Computed values

monoclinic ZrO<sub>2</sub> (space group P2<sub>1</sub>/c), In interstitial migration, path: the lowest for long-range travel within one plane, charge +1; HSE06 (remark: a rival form or path lies close; not checked against measurements); lowest principal value of the elastic dipole difference, saddle point minus orientation-averaged ground state (positive = expansive): -12.6 eV; second-largest eigenvalue of the migration dipole tensor P<sub>sad</sub> − ⟨P<sub>gs</sub>⟩, ground state averaged over its orientations, positive sign for dilation: 13.7 eV; largest principal value of the saddle-point elastic dipole tensor relative to the orientationally averaged ground-state dipole tensor (positive for lattice expansion): 15.4 eV
wurtzite AlN (space group P63mc), O migration by the interstitial mechanism, path: the lowest for long-range travel, charge 0; r2SCAN (remark: not checked against measurements); lowest principal value of the elastic dipole difference, saddle point minus orientation-averaged ground state (positive = expansive): -5.1 eV; second-largest eigenvalue of the migration dipole tensor P<sub>sad</sub> − ⟨P<sub>gs</sub>⟩, ground state averaged over its orientations, positive sign for dilation: 1.6 eV; largest principal value of the saddle-point elastic dipole tensor relative to the orientationally averaged ground-state dipole tensor (positive for lattice expansion): 8.5 eV
alpha-Ti (space group P63/mmc), Cu migration by the vacancy mechanism, path: the lowest for long-range travel within one plane, on Ti's site, paired with a vacancy of Ti; RPBE (remark: a rival form or path lies close; the same calculation in PBEsol missed its lab check); lowest principal value of the elastic dipole difference, saddle point minus orientation-averaged ground state (positive = expansive): -0.7 eV; second-largest eigenvalue of the migration dipole tensor P<sub>sad</sub> − ⟨P<sub>gs</sub>⟩, ground state averaged over its orientations, positive sign for dilation: -0.3 eV; largest principal value of the saddle-point elastic dipole tensor relative to the orientationally averaged ground-state dipole tensor (positive for lattice expansion): 6.1 eV
anatase TiO<sub>2</sub>, B interstitial migration, path: the lowest for long-range travel, charge +3; r2SCAN (remark: not checked against measurements); lowest principal value of the elastic dipole difference, saddle point minus orientation-averaged ground state (positive = expansive): 1.3 eV; second-largest eigenvalue of the migration dipole tensor P<sub>sad</sub> − ⟨P<sub>gs</sub>⟩, ground state averaged over its orientations, positive sign for dilation: 3.9 eV; largest principal value of the saddle-point elastic dipole tensor relative to the orientationally averaged ground-state dipole tensor (positive for lattice expansion): 5.0 eV
hexagonal La<sub>2</sub>O<sub>3</sub>, H interstitial migration, path: the lowest for long-range travel within one plane, charge +1; r2SCAN (remark: a rival form or path lies close; not checked against measurements); lowest principal value of the elastic dipole difference, saddle point minus orientation-averaged ground state (positive = expansive): -7.8 eV; second-largest eigenvalue of the migration dipole tensor P<sub>sad</sub> − ⟨P<sub>gs</sub>⟩, ground state averaged over its orientations, positive sign for dilation: -4.2 eV; largest principal value of the saddle-point elastic dipole tensor relative to the orientationally averaged ground-state dipole tensor (positive for lattice expansion): 3.8 eV
beta-Ga2O3 (space group C2/m), Ar migration by the interstitial mechanism, path: the lowest for long-range travel along one line, charge 0; r2SCAN (remark: not checked against measurements); lowest principal value of the elastic dipole difference, saddle point minus orientation-averaged ground state (positive = expansive): -5.3 eV; second-largest eigenvalue of the migration dipole tensor P<sub>sad</sub> − ⟨P<sub>gs</sub>⟩, ground state averaged over its orientations, positive sign for dilation: 0.4 eV; largest principal value of the saddle-point elastic dipole tensor relative to the orientationally averaged ground-state dipole tensor (positive for lattice expansion): 6.3 eV
theta-Al2O3 (space group C2/m), W migration by the interstitial mechanism, path: the lowest for long-range travel along one line, charge +2; PBEsol (remark: a rival form or path lies close; the supercell may bias an open shell's anisotropy; not checked against measurements); lowest principal value of the elastic dipole difference, saddle point minus orientation-averaged ground state (positive = expansive): -10.2 eV; second-largest eigenvalue of the migration dipole tensor P<sub>sad</sub> − ⟨P<sub>gs</sub>⟩, ground state averaged over its orientations, positive sign for dilation: -7.7 eV; largest principal value of the saddle-point elastic dipole tensor relative to the orientationally averaged ground-state dipole tensor (positive for lattice expansion): 9.6 eV
3C-SiC (space group F-43m), Al interstitial migration, path: the lowest for long-range travel, charge +3; r2SCAN (remark: not checked against measurements); lowest principal value of the elastic dipole difference, saddle point minus orientation-averaged ground state (positive = expansive): -6.9 eV; second-largest eigenvalue of the migration dipole tensor P<sub>sad</sub> − ⟨P<sub>gs</sub>⟩, ground state averaged over its orientations, positive sign for dilation: 7.2 eV; largest principal value of the saddle-point elastic dipole tensor relative to the orientationally averaged ground-state dipole tensor (positive for lattice expansion): 7.2 eV
HfO<sub>2</sub> (space group Pca2<sub>1</sub>), Pd interstitial migration, path: the lowest for long-range travel along one line, charge +2; HSE06 (remark: a rival form or path lies close; not checked against measurements); lowest principal value of the elastic dipole difference, saddle point minus orientation-averaged ground state (positive = expansive): -6.8 eV; second-largest eigenvalue of the migration dipole tensor P<sub>sad</sub> − ⟨P<sub>gs</sub>⟩, ground state averaged over its orientations, positive sign for dilation: 5.9 eV; largest principal value of the saddle-point elastic dipole tensor relative to the orientationally averaged ground-state dipole tensor (positive for lattice expansion): 26.1 eV
beta-Si3N4 (space group P63/m), S migration by the vacancy mechanism, path: the lowest for long-range travel, on N's site, paired with a vacancy of N, charge +2; r2SCAN (remark: a rival form or path lies close; not checked against measurements); lowest principal value of the elastic dipole difference, saddle point minus orientation-averaged ground state (positive = expansive): -12.9 eV; second-largest eigenvalue of the migration dipole tensor P<sub>sad</sub> − ⟨P<sub>gs</sub>⟩, ground state averaged over its orientations, positive sign for dilation: -6.8 eV; largest principal value of the saddle-point elastic dipole tensor relative to the orientationally averaged ground-state dipole tensor (positive for lattice expansion): 30.3 eV
zinc-blende SiGe (space group F-43m), H migration by the interstitial mechanism, an ordered alloy, path: the lowest for long-range travel, charge -1; r2SCAN (remark: not checked against measurements); lowest principal value of the elastic dipole difference, saddle point minus orientation-averaged ground state (positive = expansive): -5.3 eV; second-largest eigenvalue of the migration dipole tensor P<sub>sad</sub> − ⟨P<sub>gs</sub>⟩, ground state averaged over its orientations, positive sign for dilation: 2.5 eV; largest principal value of the saddle-point elastic dipole tensor relative to the orientationally averaged ground-state dipole tensor (positive for lattice expansion): 2.5 eV
TiN, vacancy-assisted diffusion of substitutional Ta on Ti sites, path: the lowest for long-range travel; RPBE (remark: not checked against measurements); lowest principal value of the elastic dipole difference, saddle point minus orientation-averaged ground state (positive = expansive): 4.3 eV; second-largest eigenvalue of the migration dipole tensor P<sub>sad</sub> − ⟨P<sub>gs</sub>⟩, ground state averaged over its orientations, positive sign for dilation: 5.9 eV; largest principal value of the saddle-point elastic dipole tensor relative to the orientationally averaged ground-state dipole tensor (positive for lattice expansion): 29.7 eV
Mo, vacancy-assisted diffusion of substitutional W on Mo sites, path: the lowest for long-range travel; PBEsol (remark: a rival form or path lies close; this method missed its lab check); lowest principal value of the elastic dipole difference, saddle point minus orientation-averaged ground state (positive = expansive): -4.9 eV; second-largest eigenvalue of the migration dipole tensor P<sub>sad</sub> − ⟨P<sub>gs</sub>⟩, ground state averaged over its orientations, positive sign for dilation: 2.0 eV; largest principal value of the saddle-point elastic dipole tensor relative to the orientationally averaged ground-state dipole tensor (positive for lattice expansion): 2.0 eV
bixbyite In2O3 (space group Ia-3), Cl migration by the interstitial mechanism, path: the lowest for long-range travel, charge +1; HSE06 (remark: a rival form or path lies close; not checked against measurements); lowest principal value of the elastic dipole difference, saddle point minus orientation-averaged ground state (positive = expansive): -4.5 eV; second-largest eigenvalue of the migration dipole tensor P<sub>sad</sub> − ⟨P<sub>gs</sub>⟩, ground state averaged over its orientations, positive sign for dilation: -1.9 eV; largest principal value of the saddle-point elastic dipole tensor relative to the orientationally averaged ground-state dipole tensor (positive for lattice expansion): 8.2 eV
GaP, Cl interstitial migration, path: the lowest for long-range travel, charge +1; HSE06 (remark: a rival form or path lies close; not checked against measurements); lowest principal value of the elastic dipole difference, saddle point minus orientation-averaged ground state (positive = expansive): -4.2 eV; second-largest eigenvalue of the migration dipole tensor P<sub>sad</sub> − ⟨P<sub>gs</sub>⟩, ground state averaged over its orientations, positive sign for dilation: 4.5 eV; largest principal value of the saddle-point elastic dipole tensor relative to the orientationally averaged ground-state dipole tensor (positive for lattice expansion): 4.8 eV
alpha-quartz SiO2 (space group P3221), S migration by the interstitial mechanism, path: the lowest for long-range travel along one line, charge -2; r2SCAN (remark: a rival form or path lies close; not checked against measurements); lowest principal value of the elastic dipole difference, saddle point minus orientation-averaged ground state (positive = expansive): -2.5 eV; second-largest eigenvalue of the migration dipole tensor P<sub>sad</sub> − ⟨P<sub>gs</sub>⟩, ground state averaged over its orientations, positive sign for dilation: 2.3 eV; largest principal value of the saddle-point elastic dipole tensor relative to the orientationally averaged ground-state dipole tensor (positive for lattice expansion): 2.5 eV
Rh (space group Fm-3m), B migration by the interstitial mechanism, path: the lowest for long-range travel; PBEsol (remark: this method missed its lab check); lowest principal value of the elastic dipole difference, saddle point minus orientation-averaged ground state (positive = expansive): -0.8 eV; second-largest eigenvalue of the migration dipole tensor P<sub>sad</sub> − ⟨P<sub>gs</sub>⟩, ground state averaged over its orientations, positive sign for dilation: 8.8 eV; largest principal value of the saddle-point elastic dipole tensor relative to the orientationally averaged ground-state dipole tensor (positive for lattice expansion): 8.8 eV
ordered Hf<sub>0.5</sub>Zr<sub>0.5</sub>O<sub>2</sub> (space group Pc), Mg interstitial migration, an ordered alloy, path: the lowest for long-range travel along one line, charge +2; HSE06 (remark: a rival form or path lies close; not checked against measurements); lowest principal value of the elastic dipole difference, saddle point minus orientation-averaged ground state (positive = expansive): -13.1 eV; second-largest eigenvalue of the migration dipole tensor P<sub>sad</sub> − ⟨P<sub>gs</sub>⟩, ground state averaged over its orientations, positive sign for dilation: -2.3 eV; largest principal value of the saddle-point elastic dipole tensor relative to the orientationally averaged ground-state dipole tensor (positive for lattice expansion): 8.6 eV
ZnO, Si interstitial migration, path: the lowest for long-range travel within one plane, charge +4; r2SCAN (remark: a rival form or path lies close; not checked against measurements); lowest principal value of the elastic dipole difference, saddle point minus orientation-averaged ground state (positive = expansive): 6.2 eV; second-largest eigenvalue of the migration dipole tensor P<sub>sad</sub> − ⟨P<sub>gs</sub>⟩, ground state averaged over its orientations, positive sign for dilation: 12.5 eV; largest principal value of the saddle-point elastic dipole tensor relative to the orientationally averaged ground-state dipole tensor (positive for lattice expansion): 14.3 eV
Ge, Au interstitial migration, path: the lowest for long-range travel, charge +1; r2SCAN (remark: an unconfirmed saddle; this method missed its lab check); lowest principal value of the elastic dipole difference, saddle point minus orientation-averaged ground state (positive = expansive): -1.6 eV; second-largest eigenvalue of the migration dipole tensor P<sub>sad</sub> − ⟨P<sub>gs</sub>⟩, ground state averaged over its orientations, positive sign for dilation: -1.2 eV; largest principal value of the saddle-point elastic dipole tensor relative to the orientationally averaged ground-state dipole tensor (positive for lattice expansion): -0.8 eV
ZrSiO<sub>4</sub> (space group I4<sub>1</sub>/amd), Mg interstitial migration, path: the lowest for long-range travel along one line, charge +2; r2SCAN (remark: not checked against measurements); lowest principal value of the elastic dipole difference, saddle point minus orientation-averaged ground state (positive = expansive): -0.6 eV; second-largest eigenvalue of the migration dipole tensor P<sub>sad</sub> − ⟨P<sub>gs</sub>⟩, ground state averaged over its orientations, positive sign for dilation: 2.2 eV; largest principal value of the saddle-point elastic dipole tensor relative to the orientationally averaged ground-state dipole tensor (positive for lattice expansion): 3.5 eV
GaN, Al interstitial migration, path: the lowest for long-range travel within one plane, charge +3; PBEsol (remark: not checked against measurements); lowest principal value of the elastic dipole difference, saddle point minus orientation-averaged ground state (positive = expansive): 2.1 eV; second-largest eigenvalue of the migration dipole tensor P<sub>sad</sub> − ⟨P<sub>gs</sub>⟩, ground state averaged over its orientations, positive sign for dilation: 7.5 eV; largest principal value of the saddle-point elastic dipole tensor relative to the orientationally averaged ground-state dipole tensor (positive for lattice expansion): 12.5 eV
CuAu-I ordered InGaAs2 (space group P-4m2), Cr migration by the interstitial mechanism, an ordered alloy, path: the lowest for long-range travel within one plane, charge +1; PBEsol (remark: a rival form or path lies close; not checked against measurements); lowest principal value of the elastic dipole difference, saddle point minus orientation-averaged ground state (positive = expansive): 1.1 eV; second-largest eigenvalue of the migration dipole tensor P<sub>sad</sub> − ⟨P<sub>gs</sub>⟩, ground state averaged over its orientations, positive sign for dilation: 1.3 eV; largest principal value of the saddle-point elastic dipole tensor relative to the orientationally averaged ground-state dipole tensor (positive for lattice expansion): 3.7 eV
MnP-type NiSi (space group Pnma), vacancy-assisted diffusion of substitutional B on Si sites, path: the lowest for long-range travel along one line; RPBE (remark: a rival form or path lies close; not checked against measurements); lowest principal value of the elastic dipole difference, saddle point minus orientation-averaged ground state (positive = expansive): -0.2 eV; second-largest eigenvalue of the migration dipole tensor P<sub>sad</sub> − ⟨P<sub>gs</sub>⟩, ground state averaged over its orientations, positive sign for dilation: 3.2 eV; largest principal value of the saddle-point elastic dipole tensor relative to the orientationally averaged ground-state dipole tensor (positive for lattice expansion): 5.2 eV